Calculated properties

Formula	System	Method	Remark	Result
hydroxylated monoclinic ZrO2(-111), with 4.5 bridging OH per nm²	F atom (bonded to Zr of the surface; F-surface Zr 2.20 Å) of reacted NF3 (split into NO (with O from the slab, with no bond to the surface) and 3 × F (on Zr)), coverage 0.75 per nm²	r2SCAN ΔSCF on r2SCAN+rVV10 geometries	not checked against measurements; other products may be lower	ΔBE_initial(F 1s) vs. F bonded to N in NF3(g) -3.22 eV
O-terminated TiN(111) (1 ML of O on the sites of the next N layer, with H on one third of the O atoms)	F atom (in F4S, which has no bond to the surface; bonded to S; one of 2 alike) of reacted SF6 (split into F4S (with no bond to the surface) and 2 × F (on Ti)), coverage 1.08 per nm²	r2SCAN ΔSCF on r2SCAN+rVV10 geometries	not checked against measurements; an idealized termination; other products may be lower	F 1s BE shift, initial-state part (adsorbate-free surface WF added, reference: F bonded to S in gas-phase SF6) -0.69 eV
bare, unpassivated (0001) surface of the α polymorph of Al2O3	F atom (in F4W; bonded to W; one of 3 alike) of reacted WF6 (split into F4W (on Al and O) and 2 × F (on Al)), coverage 0.73 per nm²	r2SCAN ΔSCF on r2SCAN+rVV10 geometries	not checked against measurements; other products may be lower	ΔBE_initial(F 1s) vs. F bonded to W in WF6(g) -1.33 eV
clean monoclinic HfO2(-111) surface	F atom (in F5Mo; bonded to Mo; one of 3 alike) of reacted MoF6 (split into F5Mo (on Hf and O) and F (on Hf)), coverage 0.76 per nm²	r2SCAN ΔSCF on r2SCAN+rVV10 geometries	not checked against measurements; other products may be lower	ΔBE_initial(F 1s) vs. F bonded to Mo in MoF6(g) -1.28 eV
H-terminated Si(100)-(2×1) (one H per dimer atom)	F atom (in F4S, which has no bond to the surface; bonded to S; F-S 1.68 Å; one of 2 alike) of reacted SF6 (split into F4S (with no bond to the surface) and 2 × F (on Si)), coverage 0.85 per nm²	r2SCAN ΔSCF on r2SCAN+rVV10 geometries	not checked against measurements; other products may be lower	ΔBE_initial(F 1s) vs. F bonded to S in SF6(g) -1.91 eV